Calculated properties

compound & symmetry & system & functional & result \\
\hline
Bi$_2$LaLi$_2$Na & P$\bar{3}$m1, #164 & Zn interstitial & the study of a defect (r²SCAN+rVV10, against HSE06's band edges) & defect formation energy for a midgap Fermi level, minimized over the allowed atomic chemical potentials 1.65 eV; formation energy of the interstitial with the Fermi level at midgap, referenced to the pure element 1.59 eV \\
NiMgHo & P$\bar{6}$2m, #189 & - & DFT (PBEsol) & E$_f$ -0.29 eV/atom \\
V$_3$Ti$_2$C$_4$ & C2/m, #12 & isolated N solute atom & DFT (r2SCAN) & ΔH$_{sol}$(N on C site) -2.58 eV; solution energy of N on the C site at saturation 0.58 eV; change in supercell volume on replacing one carbon atom with nitrogen -1.1 Å³ \\
WTeO$_6$ & P2$_1$/c, #14 & - & the study of doping limits (r²SCAN+rVV10, against HSE06's band edges) & E$_C$ − E$_F$ at the n-type doping limit 0.24 eV; Fermi-level limit for hole doping, measured upward from the top of the valence band 1.85 eV \\
LiBC4N4 & P-43m & - & r²SCAN+rVV10 & shear modulus μ 5 GPa; E 14 GPa \\
SnCa$_3$Se$_4$ & R$\bar{3}$m, #166 & (01$\bar{1}$8) slab & r²SCAN+rVV10 & γ$_{surf}$ 0.48 J m⁻² \\
Na3PtIn3O8 & R-3m & - & hybrid DFT (HSE06) & theoretical minimum vertical gap between the valence and conduction bands 3.53 eV \\
BaAg3Zn2 & Cmcm & - & r²SCAN+rVV10 & magnetic moment 0.00 μ_B/atom \\